Calculations on a neutral Te-on-Cr antisite (next to 2 Se and 4 Te) in Cr5Te6Se2 in C2/m (26-atom cell) with HISS yield a M_tot per cell of 26.17 μ_B and a max. atomic spin moment ms of 3.499 μ_B.

Calculations on substitutional Cr on the Fe site in FeZrBr6 in #12 (1 of 4 replaced) with DFT-LDA (remark: doubtful) yield a M_tot per cell of 0.327 μ_B and a max. atomic spin moment ms of 3.416 μ_B.

Calculations on Ir substituting for Pb in galena (PbS) in Fm-3m (6.25% Ir) with SCAN+rVV10 (remark: doubtful) yield a M_tot per cell of 1 μ_B and a max. atomic spin moment ms of 0.230 μ_B.

With r2SCAN+D3(BJ)-ATM, we obtain for substitutional As on the Te site in Cs6OTe2 in #225 (As doping level: 12.5%) a M_tot per cell of 1 μ_B and a max. atomic spin moment ms of 0.800 μ_B.